Simulation summary

orthorhombic IrRh3Pt12 in Imm2
functional: r²SCAN
formation enthalpy: 0.3 eV per atom

MgCdZnPbS4 in I-4
functional: HSE06
V/N: 25 Å3/atom

orthorhombic Rb2MnBr4 in Fmmm, uniaxially strained by +2% along [001]
functional: r²SCAN
V/N: 35 Å3/atom

monoclinic Co3PtNi2 in P2/m
functional: PBEsol
lowest zone-center optical phonon frequency (negative if imaginary): 102.5 cm⁻¹

tetragonal Y2Co5As2 in P4/mmm
functional: LDA
remark: without LO-TO splitting
top zone-centre optical mode: 366 cm⁻¹

orthorhombic RuGe2 in Cmce
functional: HISS
V/N: 16 Å3/atom

cubic MoRhCu4 in F-43m
functional: PBEsol
mean density of states in a window of roughly ±0.2 eV centred on EF: 0.804 states/eV per atom

trigonal InSiTe3 in P-31m, +0.5% isotropic strain within the (0001) plane
functional: rev-vdW-DF2
V/N: 31 Å3/atom

rhombohedral Al2Te3 in R-3c
functional: r²SCAN
V/N: 27 Å3/atom

MgZnSSe in P63mc
functional: Hartree-Fock
median optical transition energy E_med: 14.03 eV

tetragonal MnAg3Se4 in I-42m, ferromagnetic
functional: PBEsol
formation enthalpy: -0.1 eV per atom

rock-salt CaO, +2.4% uniaxial deformation along [110], cell otherwise fixed
functional: PBE0
computed band-gap energy: 6.0 eV
observed: unstrained CaO (Fm-3m): band gap 6.9 eV (direct, optical)